DFT results

At the DFT-r2SCAN level, a near-interface V_O plus F for Al₂O₃ on As-terminated GaAs(001) (a-Al₂O₃, 1.8 Å from interface 1 = upper As-terminated GaAs(001) surface in contact with Al₂O₃) (remark: one site in one model; shallow levels aren't counted; includes a wider rearrangement of the stack; its depth differs with its charge) shows an energetically favoured charge state with EF at the top of the GaAs valence band of 1 e and a most stable defect charge when the Fermi energy is at the bottom of the GaAs conduction band of -1 e.
At the HISS level, interstitial H near the interface of pseudomorphic Al0.25Ga0.75As on GaAs(001) (0.1 Å into the GaAs from interface 1, bonded to 1 As + 1 Ga at charge +1, bonded to 1 Ga at charge -1) (remark: one site in one model; shallow levels aren't counted) shows an energetically favoured charge state with EF at the top of the GaAs valence band of 1 e and a most stable defect charge when the Fermi energy is at the bottom of the GaAs conduction band of -1 e.